* the aqueous cleavage of the Si-O bond of Si(OSiH3)2F-OSiH3 (a cluster model of SiO2) by water, 3 further explicit waters, in pure water, associative path: PBE0-D3(BJ)/SMD//B3LYP-D4 (remark: this method missed its lab check) Gibbs free energy of the reactant complex relative to the separated reactants at 25 °C 23.2 kJ mol⁻¹, Gibbs energy of activation Δ‡G for TS1 measured from the isolated reactants (formation of the Si-O bond, 25 °C) 51.5 kJ mol⁻¹, relative free energy ΔG of the adduct IM1 at 25 °C (separated reactants taken as zero) 42.2 kJ mol⁻¹, free energy of the second transition state (2 hydrogen transfers) with respect to the isolated reactants at 25 °C 62.0 kJ mol⁻¹, ΔG(IM2) relative to isolated reactants (adduct, T = 25 °C) 59.0 kJ mol⁻¹, G(INT3, adduct) − G(separated reactants) at 25 °C 52.6 kJ mol⁻¹